First-principles data

[HSE (32% exact exchange)] C in strained Al₃₈Ga₆In₄N₄₈ (ε = −1%): E − E(unstrained binaries) = 66 meV per cation